Calculated properties

With r²SCAN+rVV10 shifted to the HSE06 gap, we obtain for monoclinic Cs4HI2Br in P2/m a photon energy hν at the 1 per micron onset of direct absorption of 4.40 eV, a calculated offset of the absorption onset above the band gap of 0.22 eV, a photon energy hν at the 10 per micron onset of direct absorption of 4.59 eV, a direct contribution to the absorption coefficient at 589 nm of 0.00 per μm and a limiting efficiency of a 0.5-micrometre-thick solar cell based on the direct absorption spectrum of 0.0 %. With r²SCAN shifted to the HSE06 gap, we obtain for orthorhombic La2ZrO5 in Pnma a photon energy hν at the 1 per micron onset of direct absorption of 5.40 eV, a calculated offset of the absorption onset above the band gap of 0.19 eV, a photon energy hν at the 10 per micron onset of direct absorption of 5.94 eV, a direct contribution to the absorption coefficient at 589 nm of 0.00 per μm and a limiting efficiency of a 0.5-micrometre-thick solar cell based on the direct absorption spectrum of 0.0 %. Calculations on orthorhombic Tl2HgCl3F in Immm with r²SCAN+rVV10 shifted to the HSE06 gap yield a photon energy hν at the 1 per micron onset of direct absorption of 3.39 eV, a calculated offset of the absorption onset above the band gap of 0.79 eV, a photon energy hν at the 10 per micron onset of direct absorption of 3.99 eV, a direct contribution to the absorption coefficient at 589 nm of 0.00 per μm and a limiting efficiency of a 0.5-micrometre-thick solar cell based on the direct absorption spectrum of 1.2 %. With r²SCAN+rVV10 shifted to the HSE06 gap, we obtain for hexagonal LiI in P6_3/mmc a photon energy hν at the 1 per micron onset of direct absorption of 5.41 eV, a calculated offset of the absorption onset above the band gap of 0.04 eV, a photon energy hν at the 10 per micron onset of direct absorption of 5.79 eV, a direct contribution to the absorption coefficient at 589 nm of 0.00 per μm and a limiting efficiency of a 0.5-micrometre-thick solar cell based on the direct absorption spectrum of 0.0 %. With r²SCAN+U shifted to the HSE06 gap, we obtain for sidorenkite (Na3Mn(CO3)(PO4)) a photon energy hν at the 1 per micron onset of direct absorption of 6.24 eV, a calculated offset of the absorption onset above the band gap of 1.35 eV, a photon energy hν at the 10 per micron onset of direct absorption of 7.46 eV, a direct contribution to the absorption coefficient at 589 nm of 0.00 per μm and a limiting efficiency of a 0.5-micrometre-thick solar cell based on the direct absorption spectrum of 0.0 %. Calculations on monoclinic GeOSe in Cc with r²SCAN shifted to the HSE06 gap yield a photon energy hν at the 1 per micron onset of direct absorption of 3.44 eV, a calculated offset of the absorption onset above the band gap of 0.64 eV, a photon energy hν at the 10 per micron onset of direct absorption of 3.78 eV, a direct contribution to the absorption coefficient at 589 nm of 0.00 per μm and a limiting efficiency of a 0.5-micrometre-thick solar cell based on the direct absorption spectrum of 1.2 %. Calculations on monoclinic KThCl5 in C2/c with r²SCAN+rVV10 shifted to the HSE06 gap yield a photon energy hν at the 1 per micron onset of direct absorption of 5.89 eV, a calculated offset of the absorption onset above the band gap of 0.00 eV, a photon energy hν at the 10 per micron onset of direct absorption of 6.14 eV, a direct contribution to the absorption coefficient at 589 nm of 0.00 per μm and a limiting efficiency of a 0.5-micrometre-thick solar cell based on the direct absorption spectrum of 0.0 %. Calculations on triclinic C12H23BrO3 in P-1 with r²SCAN+rVV10 shifted to the HSE06 gap yield a photon energy hν at the 1 per micron onset of direct absorption of 6.44 eV, a calculated offset of the absorption onset above the band gap of 0.74 eV, a photon energy hν at the 10 per micron onset of direct absorption of 6.98 eV, a direct contribution to the absorption coefficient at 589 nm of 0.00 per μm and a limiting efficiency of a 0.5-micrometre-thick solar cell based on the direct absorption spectrum of 0.0 %. With r²SCAN+U shifted to the HSE06 gap, we obtain for monoclinic FrNiNbO2F4 in C2 a photon energy hν at the 1 per micron onset of direct absorption of 4.85 eV, a calculated offset of the absorption onset above the band gap of 0.28 eV, a photon energy hν at the 10 per micron onset of direct absorption of 5.30 eV, a direct contribution to the absorption coefficient at 589 nm of 0.00 per μm and a limiting efficiency of a 0.5-micrometre-thick solar cell based on the direct absorption spectrum of 0.0 %. Calculations on orthorhombic FeGaO3 in Pna2_1 with r²SCAN+U shifted to the HSE06 gap yield a photon energy hν at the 1 per micron onset of direct absorption of 3.94 eV, a calculated offset of the absorption onset above the band gap of 0.29 eV, a photon energy hν at the 10 per micron onset of direct absorption of 4.08 eV, a direct contribution to the absorption coefficient at 589 nm of 0.00 per μm and a limiting efficiency of a 0.5-micrometre-thick solar cell based on the direct absorption spectrum of 0.1 %. Calculations on C8H21Cl2NOPdS2 in P-1 with r²SCAN+rVV10 shifted to the HSE06 gap yield a photon energy hν at the 1 per micron onset of direct absorption of 3.98 eV, a calculated offset of the absorption onset above the band gap of 0.01 eV, a photon energy hν at the 10 per micron onset of direct absorption of 4.01 eV, a direct contribution to the absorption coefficient at 589 nm of 0.00 per μm and a limiting efficiency of a 0.5-micrometre-thick solar cell based on the direct absorption spectrum of 0.0 %. Calculations on trigonal NaLaHgF6 in P3 with r²SCAN shifted to the HSE06 gap yield a photon energy hν at the 1 per micron onset of direct absorption of 5.79 eV, a calculated offset of the absorption onset above the band gap of 0.40 eV, a photon energy hν at the 10 per micron onset of direct absorption of 6.22 eV, a direct contribution to the absorption coefficient at 589 nm of 0.00 per μm and a limiting efficiency of a 0.5-micrometre-thick solar cell based on the direct absorption spectrum of 0.0 %. With r²SCAN+U shifted to the HSE06 gap, we obtain for Sr2YCo2GaO7 in Ima2 a photon energy hν at the 1 per micron onset of direct absorption of 3.45 eV, a calculated offset of the absorption onset above the band gap of 0.54 eV, a photon energy hν at the 10 per micron onset of direct absorption of 4.67 eV, a direct contribution to the absorption coefficient at 589 nm of 0.00 per μm and a limiting efficiency of a 0.5-micrometre-thick solar cell based on the direct absorption spectrum of 1.2 %. With r²SCAN+rVV10 shifted to the HSE06 gap, we obtain for orthorhombic C5H5Br2N in Pca2_1 a photon energy hν at the 1 per micron onset of direct absorption of 3.67 eV, a calculated offset of the absorption onset above the band gap of 0.09 eV, a photon energy hν at the 10 per micron onset of direct absorption of 3.92 eV, a direct contribution to the absorption coefficient at 589 nm of 0.00 per μm and a limiting efficiency of a 0.5-micrometre-thick solar cell based on the direct absorption spectrum of 0.7 %. With r²SCAN shifted to the HSE06 gap, we obtain for triclinic Sc11Nb3O24 in P1 a photon energy hν at the 1 per micron onset of direct absorption of 4.78 eV, a calculated offset of the absorption onset above the band gap of 0.26 eV, a photon energy hν at the 10 per micron onset of direct absorption of 5.09 eV, a direct contribution to the absorption coefficient at 589 nm of 0.00 per μm and a limiting efficiency of a 0.5-micrometre-thick solar cell based on the direct absorption spectrum of 0.0 %. With r²SCAN shifted to the HSE06 gap + spin-orbit coupling, we obtain for LaAuO2 in P63/mmc a photon energy hν at the 1 per micron onset of direct absorption of 3.63 eV, a calculated offset of the absorption onset above the band gap of 0.16 eV, a photon energy hν at the 10 per micron onset of direct absorption of 3.86 eV, a direct contribution to the absorption coefficient at 589 nm of 0.00 per μm and a limiting efficiency of a 0.5-micrometre-thick solar cell based on the direct absorption spectrum of 0.7 %. Calculations on triclinic CaSn2F6 in P-1 with r²SCAN+rVV10 shifted to the HSE06 gap yield a photon energy hν at the 1 per micron onset of direct absorption of 4.49 eV, a calculated offset of the absorption onset above the band gap of 0.20 eV, a photon energy hν at the 10 per micron onset of direct absorption of 4.92 eV, a direct contribution to the absorption coefficient at 589 nm of 0.00 per μm and a limiting efficiency of a 0.5-micrometre-thick solar cell based on the direct absorption spectrum of 0.0 %. With r²SCAN+rVV10 shifted to the HSE06 gap, we obtain for monoclinic ordered Cs0.4Rb0.6Br in C2/m a photon energy hν at the 1 per micron onset of direct absorption of 5.30 eV, a calculated offset of the absorption onset above the band gap of 0.11 eV, a photon energy hν at the 10 per micron onset of direct absorption of 6.06 eV, a direct contribution to the absorption coefficient at 589 nm of 0.00 per μm and a limiting efficiency of a 0.5-micrometre-thick solar cell based on the direct absorption spectrum of 0.0 %. With r²SCAN+U shifted to the HSE06 gap, we obtain for orthorhombic InCrO3 in Pnma a photon energy hν at the 1 per micron onset of direct absorption of 3.90 eV, a calculated offset of the absorption onset above the band gap of 0.83 eV, a photon energy hν at the 10 per micron onset of direct absorption of 4.48 eV, a direct contribution to the absorption coefficient at 589 nm of 0.00 per μm and a limiting efficiency of a 0.5-micrometre-thick solar cell based on the direct absorption spectrum of 0.2 %. With r²SCAN+U+rVV10 shifted to the HSE06 gap, we obtain for Ca3VCl8 in R-3m a photon energy hν at the 1 per micron onset of direct absorption of 5.18 eV, a calculated offset of the absorption onset above the band gap of 0.83 eV, a photon energy hν at the 10 per micron onset of direct absorption of 7.12 eV, a direct contribution to the absorption coefficient at 589 nm of 0.00 per μm and a limiting efficiency of a 0.5-micrometre-thick solar cell based on the direct absorption spectrum of 0.0 %. With r²SCAN+U shifted to the HSE06 gap, we obtain for monoclinic La2NiGeO6 in P2_1/c a photon energy hν at the 1 per micron onset of direct absorption of 5.17 eV, a calculated offset of the absorption onset above the band gap of 0.41 eV, a photon energy hν at the 10 per micron onset of direct absorption of 5.77 eV, a direct contribution to the absorption coefficient at 589 nm of 0.00 per μm and a limiting efficiency of a 0.5-micrometre-thick solar cell based on the direct absorption spectrum of 0.0 %. With r²SCAN+rVV10 shifted to the HSE06 gap, we obtain for LiHBrCl in Cm a photon energy hν at the 1 per micron onset of direct absorption of 6.35 eV, a calculated offset of the absorption onset above the band gap of 0.10 eV, a photon energy hν at the 10 per micron onset of direct absorption of 6.84 eV, a direct contribution to the absorption coefficient at 589 nm of 0.00 per μm and a limiting efficiency of a 0.5-micrometre-thick solar cell based on the direct absorption spectrum of 0.0 %. Calculations on trigonal Rb3PbMg2F9 in P-3m1 with r²SCAN shifted to the HSE06 gap + spin-orbit coupling yield a photon energy hν at the 1 per micron onset of direct absorption of 6.07 eV, a calculated offset of the absorption onset above the band gap of 0.24 eV, a photon energy hν at the 10 per micron onset of direct absorption of 6.07 eV, a direct contribution to the absorption coefficient at 589 nm of 0.00 per μm and a limiting efficiency of a 0.5-micrometre-thick solar cell based on the direct absorption spectrum of 0.0 %. With r²SCAN shifted to the HSE06 gap + spin-orbit coupling, we obtain for Li2Ba2UO6 in R-3m a photon energy hν at the 1 per micron onset of direct absorption of 4.21 eV, a calculated offset of the absorption onset above the band gap of 0.37 eV, a photon energy hν at the 10 per micron onset of direct absorption of 5.56 eV, a direct contribution to the absorption coefficient at 589 nm of 0.00 per μm and a limiting efficiency of a 0.5-micrometre-thick solar cell based on the direct absorption spectrum of 0.1 %. Calculations on triclinic C10H10N4 in P-1 with r²SCAN+rVV10 shifted to the HSE06 gap yield a photon energy hν at the 1 per micron onset of direct absorption of 3.89 eV, a calculated offset of the absorption onset above the band gap of 0.22 eV, a photon energy hν at the 10 per micron onset of direct absorption of 4.36 eV, a direct contribution to the absorption coefficient at 589 nm of 0.00 per μm and a limiting efficiency of a 0.5-micrometre-thick solar cell based on the direct absorption spectrum of 0.2 %. Calculations on BaSrVF6 in P-31c with r²SCAN+U shifted to the HSE06 gap yield a photon energy hν at the 1 per micron onset of direct absorption of 4.91 eV, a calculated offset of the absorption onset above the band gap of 1.87 eV, a photon energy hν at the 10 per micron onset of direct absorption of 9.04 eV, a direct contribution to the absorption coefficient at 589 nm of 0.00 per μm and a limiting efficiency of a 0.5-micrometre-thick solar cell based on the direct absorption spectrum of 0.0 %. Calculations on rhombohedral Na3Li3ZnF8 in R-3m with r²SCAN shifted to the HSE06 gap yield a photon energy hν at the 1 per micron onset of direct absorption of 9.10 eV, a calculated offset of the absorption onset above the band gap of 1.19 eV, a photon energy hν at the 10 per micron onset of direct absorption of 9.42 eV, a direct contribution to the absorption coefficient at 589 nm of 0.00 per μm and a limiting efficiency of a 0.5-micrometre-thick solar cell based on the direct absorption spectrum of 0.0 %. With r²SCAN shifted to the HSE06 gap, we obtain for orthorhombic Na2PbZnF8 in Cmmm a photon energy hν at the 1 per micron onset of direct absorption of 4.64 eV, a calculated offset of the absorption onset above the band gap of 0.44 eV, a photon energy hν at the 10 per micron onset of direct absorption of 4.98 eV, a direct contribution to the absorption coefficient at 589 nm of 0.00 per μm and a limiting efficiency of a 0.5-micrometre-thick solar cell based on the direct absorption spectrum of 0.0 %. With r²SCAN+rVV10 shifted to the HSE06 gap, we obtain for C15H18Cl2O3 in P-1 a photon energy hν at the 1 per micron onset of direct absorption of 5.20 eV, a calculated offset of the absorption onset above the band gap of 0.03 eV, a photon energy hν at the 10 per micron onset of direct absorption of 5.28 eV, a direct contribution to the absorption coefficient at 589 nm of 0.00 per μm and a limiting efficiency of a 0.5-micrometre-thick solar cell based on the direct absorption spectrum of 0.0 %. Calculations on trigonal KAgPtF6 in P-31c with r²SCAN shifted to the HSE06 gap yield a photon energy hν at the 1 per micron onset of direct absorption of 4.15 eV, a calculated offset of the absorption onset above the band gap of 0.20 eV, a photon energy hν at the 10 per micron onset of direct absorption of 4.29 eV, a direct contribution to the absorption coefficient at 589 nm of 0.00 per μm and a limiting efficiency of a 0.5-micrometre-thick solar cell based on the direct absorption spectrum of 0.0 %. With r²SCAN+rVV10 shifted to the HSE06 gap, we obtain for monoclinic SrAcGaS4 in P2_1/m a photon energy hν at the 1 per micron onset of direct absorption of 3.75 eV, a calculated offset of the absorption onset above the band gap of 1.06 eV, a photon energy hν at the 10 per micron onset of direct absorption of 4.48 eV, a direct contribution to the absorption coefficient at 589 nm of 0.00 per μm and a limiting efficiency of a 0.5-micrometre-thick solar cell based on the direct absorption spectrum of 0.6 %. With r²SCAN+rVV10 shifted to the HSE06 gap, we obtain for (O2)BiF6 in P-1 a photon energy hν at the 1 per micron onset of direct absorption of 2.96 eV, a calculated offset of the absorption onset above the band gap of 0.00 eV, a photon energy hν at the 10 per micron onset of direct absorption of 3.45 eV, a direct contribution to the absorption coefficient at 589 nm of 0.00 per μm and a limiting efficiency of a 0.5-micrometre-thick solar cell based on the direct absorption spectrum of 3.4 %.